Simulation summary

compound	case	method	remark	result
reaction Rh(C2H4)2(acac)* → Rh(CH3C(O)CHC(CH2)O)(C2H4)2* + H* on Rh(111) precovered with 15.9 Zn per nm²	1.57 nm² cell, acac: acetylacetonate	harmonic transition-state theory on rev-vdW-DF2	this method missed its lab check on clean surfaces' barriers; may be too fast, as any rise to the separated fragments isn't counted	decadic logarithm of the forward rate coefficient in s⁻¹ at 200 °C -2.1; decadic logarithm of the forward rate coefficient in s⁻¹ at 300 °C 0.3; decadic logarithm of the forward rate coefficient in s⁻¹ at 400 °C 2.1; log10 γ at 300 °C, γ = reaction probability per gas-surface collision -11.1
CH3CH(CH3)OH(ads) → CH3CH(CH2)OH(ads) + H(ads) on MeCp-covered Ir(111) (1.9 MeCp/nm²)	1.61 nm² cell	harmonic transition-state theory on optB88-vdW//rev-vdW-DF2	the same calculation in rev-vdW-DF2 missed its lab check on clean surfaces' barriers; may be too fast, as any rise to the separated fragments isn't counted	decadic logarithm of the forward rate coefficient in s⁻¹ at 200 °C 3.6; decadic logarithm of the forward rate coefficient in s⁻¹ at 300 °C 5.0; decadic logarithm of the forward rate coefficient in s⁻¹ at 400 °C 6.0